Compound & Space group & Case & Method & Remark & Result \\
\hline
(001) NaCl-type CeO surface & - & 12.3 Å film & WC & - & density of states within about 0.2 eV of the Fermi level 2.366 states/eV per atom \\
La$_2$MgN$_2$ & I4/mmm & - & MS0 & - & density of states within about 0.2 eV of the Fermi level 0.342 states/eV per atom \\
CuAu5Sn4 & - & (110) film, about 12 Å thick & vdW-DF2 & doubtful & density of states within about 0.2 eV of the Fermi level 0.355 states/eV per atom \\
(100) Ga$_6$Mg$_2$Ba surface & Immm & 8.6 Å film & AM05 & doubtful & density of states within about 0.2 eV of the Fermi level 0.346 states/eV per atom \\
Pd$_2$P & Fm$\bar{3}$m & - & DFT-r2SCAN & - & density of states within about 0.2 eV of the Fermi level 0.633 states/eV per atom; mean Fermi velocity 6.216 10⁵ m/s \\
(110) Cr$_3$W surface & Fm$\bar{3}$m & 6.2 Å film & DFT-r2SCAN & doubtful & density of states within about 0.2 eV of the Fermi level 0.738 states/eV per atom; spin polarisation near the Fermi level -11.80 %; largest spin moment on one atom 3.131 μB \\
(110) ZnCa surface & Pm$\bar{3}$m & 15.3 Å film & DFT-r2SCAN & - & density of states within about 0.2 eV of the Fermi level 0.744 states/eV per atom \\
(100) GaZn$_2$Co$_2$ surface & P4/mbm & 5.9 Å film & DFT-HSE06 & - & density of states within about 0.2 eV of the Fermi level 0.331 states/eV per atom; spin polarisation near the Fermi level 16.13 %; largest spin moment on one atom 1.903 μB \\
(001) InCaF$_6$ surface & Fm$\bar{3}$m & 4.3 Å film & DFT (LDA) & - & density of states within about 0.2 eV of the Fermi level 2.455 states/eV per atom \\
(001) In$_2$AgAu$_8$ surface & Immm & 11.8 Å film & DFT-PBEsol & - & density of states within about 0.2 eV of the Fermi level 0.361 states/eV per atom \\
(001) Cu$_4$Au$_4$Ge surface & I4/mmm & 5.7 Å film & DFT-r2SCAN & doubtful & density of states within about 0.2 eV of the Fermi level 0.201 states/eV per atom \\
CuCoRhIr & P3m1 & - & DFT-r2SCAN & - & density of states within about 0.2 eV of the Fermi level 0.637 states/eV per atom; mean Fermi velocity 4.925 10⁵ m/s; spin polarisation near the Fermi level -14.65 %; shear modulus (Hill average) 105.1 GPa; Young's modulus (Hill average) 275.5 GPa; elastic constant C11 439.6 GPa \\